Simulation summary

formula & symmetry & functional & modulus of elasticity in shear [GPa] & modulus of elasticity [GPa] \\
\hline
Yb$_{5}$Si$_{3}$ & I4/mcm & r²SCAN & 40 & 96 \\